At the r2SCAN meta-GGA level, FeRu3Al4 (Im-3m) shows a density of 7.39 g/cc, an energy relative to the most stable decomposition products of 48 meV per atom, a cohesive energy per atom of 5.36 eV per atom and an electronic DOS g(E_F) of 0.44 per eV per atom.

At the r2SCAN+rVV10 level, Ba2Sr2AuBi2 (R-3m) shows an E_form of -0.98 eV per atom.

At the r2SCAN meta-GGA level, LaV3O9 (P21/m) shows an electron polaron level below the CBM of 1.30 eV and a self-trapping energy of the electron polaron of 0.49 eV.

At the r2SCAN meta-GGA level, an Al4TaN5(11-20) slab (P3m1) shows an ionization energy of 4.00 eV.

According to r2SCAN meta-GGA, a C15 YRh2(331) slab has a work function Φ of 3.48 eV.

According to r2SCAN+rVV10, Be2TeSe (Pna21) has an average volume per atom of 19.6 Å³/atom.

According to the study of doping limits (r2SCAN+rVV10, against HSE06's band edges), K2PtSiTe4 (I4/mcm) has a p-type doping limit above the VBM of -0.53 eV and a depth of the n-type pinning level below the bottom of the conduction band of 0.63 eV.

According to r2SCAN meta-GGA, the (01-18) surface of LiZr2O2 (R-3m) has a surface energy per unit area of 0.85 J/m2.

At the r2SCAN meta-GGA level, the (102) surface of SnGe3 (P-4m2) shows a surface energy per unit area of 0.94 J/m2.

At the r2SCAN+rVV10 level, CsCuHfSe3 (Pnma) shows an average volume per atom of 27.0 Å³/atom.

According to r2SCAN meta-GGA, a MnAuS2(21-30) slab (P-6m2) has a surface energy per unit area of 0.36 J/m2.

At the HSE06 hybrid DFT level, Ba3GaN3 (C2/m) shows a computed minimum vertical gap between the valence and conduction bands of 2.24 eV.